Computed values

Task: estimate the r2SCAN and r2SCAN+rVV10 result for CdBeTe2 (I-42d) (remark: signs depend on the cell's orientation).
Answer: lattice-mediated part of the Pockels coefficient r63 -0.83 pm/V and lattice-mediated part of the Pockels coefficient r41 -0.07 pm/V

Q: What does r2SCAN+rVV10 give for Tl2Hg3S4 (C2/c, No. 15) (T/K = 300)?
A: The median mean free path of heat-carrying phonons is 16 nm, the thermal-conductivity-weighted median phonon group velocity is 1.1 km/s and the median lifetime of heat-carrying phonons is 11 ps.

Q: What does HSE06 with spin–orbit coupling give for holes in rock salt MgSe (Fm-3m, No. 225)?
A: The absolute Seebeck coefficient S(T = 900 K) at doping level N = 1e+18 cm⁻³ is 729 μV K⁻¹, the absolute Seebeck coefficient S(T = 900 K) at doping level N = 1e+19 cm⁻³ is 531 μV K⁻¹, the absolute Seebeck coefficient S(T = 900 K) at doping level N = 1e+20 cm⁻³ is 336 μV K⁻¹ and the absolute Seebeck coefficient S(T = 900 K) at doping level N = 1e+21 cm⁻³ is 165 μV K⁻¹.

Q: What does r2SCAN with spin–orbit coupling give for n-type conduction in Sn2GeF8 (C2/m, No. 12)?
A: The absolute Seebeck coefficient S(T = 300 K) at doping level N = 1e+18 cm⁻³ is -619 μV K⁻¹, the absolute Seebeck coefficient S(T = 300 K) at doping level N = 1e+19 cm⁻³ is -423 μV K⁻¹, the absolute Seebeck coefficient S(T = 300 K) at doping level N = 1e+20 cm⁻³ is -240 μV K⁻¹ and the absolute Seebeck coefficient S(T = 300 K) at doping level N = 1e+21 cm⁻³ is -91 μV K⁻¹.

Task: estimate the DFT (r2SCAN) result for Ba(IO3)2 (C2/c, No. 15) (T/K = 300).
Answer: frequency below which phonons contribute 50% of κL in 100 nm grains 41 cm^-1 and frequency below which phonons contribute 90% of κL in 100 nm grains 193 cm^-1

Q: What does HSE06 with spin–orbit coupling give for n-type conduction in Ag2MgSiSe3S (Cm, No. 8)?
A: The absolute Seebeck coefficient S(T = 900 K) at doping level N = 1e+18 cm⁻³ is -432 μV K⁻¹, the absolute Seebeck coefficient S(T = 900 K) at doping level N = 1e+19 cm⁻³ is -240 μV K⁻¹ and the absolute Seebeck coefficient S(T = 900 K) at doping level N = 1e+20 cm⁻³ is -90 μV K⁻¹.

Q: What does DFT (r2SCAN) give for InTaSe2 (P-6m2, No. 187)?
A: The highest lattice vibrational frequency is 283 cm^-1.

Q: What does r2SCAN+U and HSE06 give for helvite (Be3Mn4Si3O12S) (remark: signs depend on the cell's orientation)?
A: The piezoelectric constant e14 is 0.17 C/m2.

Q: What does r2SCAN+rVV10 give for aurivilliusite (Hg2OI)?
A: The average second-order on-site IFC of Hg atoms is 134 N/m, the average second-order on-site IFC of O atoms is 154 N/m and the average second-order on-site IFC of I atoms is 37 N/m.

Q: What does DFT (r2SCAN) give for KLiSi2O5 (P21, No. 4)?
A: The longitudinal piezoelectric e constant maximised over direction is 0.37 C/m2, the maximum d33 over all directions is 3.0 pC/N, the largest shear component of the piezoelectric strain tensor is 4.7 pC/N, the absolute hydrostatic piezoelectric constant dh is 3.2 pC/N, the maximum longitudinal piezoelectric voltage coefficient g33* is 56.3 mV m/N and the maximum thickness-mode electromechanical coupling coefficient k_t² is 2.2 %.

Task: estimate the r2SCAN with spin–orbit coupling result for holes in YAl2N3 (Cmc21, No. 36).
Answer: absolute Seebeck coefficient S(T = 900 K) at doping level N = 1e+18 cm⁻³ 762 μV K⁻¹, absolute Seebeck coefficient S(T = 900 K) at doping level N = 1e+19 cm⁻³ 564 μV K⁻¹, absolute Seebeck coefficient S(T = 900 K) at doping level N = 1e+20 cm⁻³ 369 μV K⁻¹ and absolute Seebeck coefficient S(T = 900 K) at doping level N = 1e+21 cm⁻³ 195 μV K⁻¹

Task: estimate the DFT (r2SCAN) result for the F 1s XPS peak of PdF3 (R-3c, No. 167) (reference: LiF, in space group 225).
Answer: BE shift 0.87 eV, initial-state BE shift 3.89 eV and final-state contribution to the CLS -3.03 eV